Formula & Space group & Theory & Remark & ΔH$_{mix}$ relative to ThN (Fm-3m) and YN (Fm-3m) [meV/atom] \\
\hline
YTh3N4 & Pm-3m & DFT (r2SCAN) & doubtful & 20.18 \\